First-principles data

[binary-encounter-Bethe (BEB) theory on G0W0 levels//ωB97X-D3(BJ)] gaseous GeCl2(OMe2), name: dichloro(dimethyl ether)germanium (remark: this method missed its lab check): peak electron-impact total ionization cross section (TICS) = 18.6 Å²
[DFT (r2SCAN)] amorphous In-Ga mixed oxide with a molar In-to-Ga ratio of 1:1, O atom (bonded to 3 Ga; 3.91 Å from the defect) at an O vacancy holding one H (charge +1; as H on metal; the missing O was bonded to 2 In and 2 Ga; nearest metals Ga at 2.1 Å, In at 2.2 Å, Ga at 2.4 Å, In at 2.9 Å and In at 3.4 Å) (remark: such values missed their lab check; a learned potential made the glass; the structure isn't a minimum in HSE06): C_Q (e²qQ/h) of ¹⁷O = 4.84 MHz, EFG asymmetry parameter η = 0.16
[r2SCAN+rVV10] short-circuited Hf(0001)/wurtzite Al0.75Y0.25N(0001)/Hf(0001) capacitor, thickness: 8 cation planes, alloy ordering: zigzag chains of the minority cation, electrodes: hcp Hf strained to the film, domain state: single (remark: this method missed its lab check; the electrode is strained by up to 5.0%; an interface reacted; includes any change in the interface's bonding): electron barrier with polarization pointing away from the electrode minus that with it pointing toward the electrode = -0.55 eV, effective screening length of the metal–ferroelectric interface = -0.020 Å
[DFT (r2SCAN)] AlSb (F-43m) with Si on 6.25% of the Al sites (1.1×10²¹ cm⁻³), periodic array of neutral dopants, at the undoped r2SCAN+rVV10 lattice, no spin-orbit coupling (remark: not checked against measurements; its carriers are neither clearly free nor bound): energy shift of the top of the valence band on doping, with the cores of the host atoms lined up = -0.046 eV, valence-band-edge spectral weight after doping = 99 %, atom-projected weight of Si at the valence band edge E_V = 0.7 %